- CsLuS5U [Cmcm]: r²SCAN+rVV10 net magnetic moment μ 0.00 Bohr magnetons per atom
- CdF6MgMn [P-31c]: r²SCAN+U net magnetic moment μ 0.00 Bohr magnetons per atom
- K3MgTi7O16 [P1]: r²SCAN+U net magnetic moment μ 0.04 Bohr magnetons per atom
- PbNpF6 [Fm-3m]: r2SCAN meta-GGA net magnetic moment μ 0.38 Bohr magnetons per atom
- MoNa3O6Sc2 [C2/m]: r²SCAN+U net magnetic moment μ 0.00 Bohr magnetons per atom
- InLa3Zn [Cmcm]: r2SCAN meta-GGA net magnetic moment μ 0.26 Bohr magnetons per atom
- GdZnPO [R-3m]: r2SCAN meta-GGA net magnetic moment μ 0.00 Bohr magnetons per atom
- Cs2LaUS4 [P2/m]: r²SCAN+rVV10 net magnetic moment μ 0.38 Bohr magnetons per atom